Computed values

Task: estimate the r2SCAN result for a Bᵢ center in quartz-type GeO₂ (remark: the guest may have taken a host atom's site).
Answer: d_min(B–O), q = +1 1.35 Å

Q: What does r2SCAN give for an In atom (bonded to 6 O; 3.02 Å from the defect) at interstitial H (charge -1; as H on metal; nearest metals Zn at 1.7 Å, In at 2.3 Å, In at 2.4 Å, In at 2.5 Å and In at 3.0 Å) in amorphous oxide with a metal composition of In:Ga:Zn = 4:1:1 (remark: not checked against measurements; a learned potential made the glass; usually not the lowest form at this charge; includes a lasting rearrangement of the glass; without the cell's charged background, about 0.2 eV higher per unit of positive charge; with the core hole its sign may differ)?
A: The initial-state In 1s core-level shift (CLS) from the mean In binding energy in the defect-free film is -0.32 eV and the In 1s binding energy shift in the initial-state approximation, relative to the same atom without the defect is -0.06 eV.

Task: estimate the r²SCAN+rVV10 result for Hf₀.₅Zr₀.₅O₂ with the monoclinic P21/c structure and 6.25% cationic substitution by Si (coherent with the (111) plane of the polar phase at -1% biaxial strain, in its own most stable orientation, one SQS supercell (Hf₁₅Zr₁₅Si₂O₆₄)) (remark: the monoclinic phase is strongly distorted).
Answer: CN_eff(O) 3.0 and average bond length of O 2.073 Å

Task: estimate the PBEsol ΔSCF on r²SCAN+rVV10 geometries result for a surface Ta atom (bonded to 5 N, and to C of the adsorbate; 0.6 Å below the adsorbate-free surface's top heavy atom; one of 2 alike) beside intact adsorbed acetylacetone (enol) on bare, distorted (100) surface of cubic TaN (θ = 0.65 nm⁻²) (remark: its lab check passed, but had no case like this; the thin slab distorts; the surface is metastable, as it has a lower form; the slab is probably too thin, so it may be 0.4 eV off; its calibration, in a metal, may not carry over; at best metastable, as a reacted form is lower).
Answer: Ta 4f7/2 binding energy (referenced to the Fermi level, calibrated to one measured line) 23.61 eV